{"compound": "O vacancy near the interface of SiO₂ on the ±c polar faces of 4H-SiC", "system": "3.5 Å into the amorphous SiO2 from interface 1, the Si face, (0001), of 4H-SiC against SiO2, total charge +1, reaction: Si-H-Si → Si-Si + H on a nearby anion", "method": "HSE", "remark": "one path at one site in one model; the products have a lower arrangement; not checked against measurements", "energy of the transition state relative to the final state [eV]": 1.62, "reaction energy ΔE_r (E_FS − E_IS) [eV]": 0.93}
{"compound": "clean (2×2)-reconstructed AlN(000-1) with aluminum adatoms", "system": "reaction GaCl3(g) → GaCl2* + Cl* (dissociative adsorption; GaCl2 goes to the N rest atom and Cl to the Al adatom) at an adatom and the nearest rest atom (bare Al and bare N), 1.00 nm² cell", "method": "HSE06-D3(BJ)//r2SCAN+rVV10", "remark": "r2SCAN+rVV10 missed its lab check on barriers; its electronic state is in doubt; other bonds change too", "ΔE‡_rev [eV]": 0.42}
{"compound": "a-HfO₂ surface, OH coverage 6.7 nm⁻²", "system": "reaction O-AlMe2* + H2O → O-AlMe(OH)* + CH4 (co-reactant's ligand exchange; following O-H* + AlMe3 → O-AlMe2* + CH4; the grafted Al is bonded to one O and one OH of the surface), 1.19 nm² cell", "method": "RPBE//r2SCAN+rVV10", "remark": "r2SCAN+rVV10 missed its lab check on barriers; a higher saddle may lie on the way; one patch of a glass that a learned potential made; other bonds change too; the barrier may be largely the molecule's release from another site", "activation energy of the reverse step, largest rise from a minimum to a saddle [eV]": 1.37}
{"compound": "Si(110), with one H on each top Si atom", "system": "etch step (*Si)Si(OH)3 + H2O(g) → *SiH + Si(OH)4(g) (H2O breaking the last Si-Si back bond; once the site has reacted with 2 H2O), 1.25 nm² cell", "method": "HSE06-D3(BJ)//r2SCAN+rVV10", "remark": "r2SCAN+rVV10 missed its lab check on barriers; may include the relief of strain in an etched pit", "reverse activation barrier with respect to the adsorbed final state [eV]": 3.35}
{"compound": "near-interface Si dangling bond backed by three Si, HfSiO₄ on Si(001)", "system": "0.6 Å into the Si from interface 1, the upper (001) face of Si against HfSiO4, total charge +1, reaction: Si-H → bare Si + H in a nearby bond", "method": "HSE", "remark": "one path at one site in one model; this method missed its lab check", "energy of the transition state relative to the final state [eV]": 0.93}
{"compound": "OH-terminated α-quartz SiO₂(0001) (geminal silanols, 9.7 OH/nm²)", "system": "etch step (*O)2SiF2 + HCl(g) + NH3(g) → (*O)SiClF2 + *OH + NH3(g) (HCl breaking the Si-O back bond, with NH3 as the proton's relay), 1.44 nm² cell", "method": "RPBE//r2SCAN+rVV10", "remark": "r2SCAN+rVV10 missed its lab check on barriers; a higher saddle may lie on the way; the saddle covers only a later part of the step; the saddle covers only part of the step", "reverse activation barrier with respect to the adsorbed final state [eV]": 0.34}
{"compound": "bare Pt(111) facet", "system": "reaction MoO2Cl2 → MoO2Cl* + Cl* (dissociative adsorption), 1.07 nm² cell", "method": "rev-vdW-DF2//r2SCAN+rVV10", "remark": "r2SCAN+rVV10 missed its lab check on barriers; a higher saddle may lie on the way; a lower path may exist; its electronic state is in doubt; the saddle covers only a later part of the step; the saddle covers only part of the step; the saddle may be that of another motion", "ΔE‡_rev [eV]": 0.02}
{"compound": "clean GaN(10-10) surface", "system": "etch step CCl4(g) → CCl3 (on 2 Ga) + Cl (on 1 Ga), where the CCl3 is held only through its Cl, with no bond from its C to the surface (CCl4 breaking its C-Cl bond), 0.99 nm² cell", "method": "rev-vdW-DF2//r2SCAN+rVV10", "remark": "not checked against measurements; a far lower form of the product probably exists; a structure isn't fully relaxed; the path was followed in a higher electronic state", "backward activation energy E_a,b [eV]": -0.01}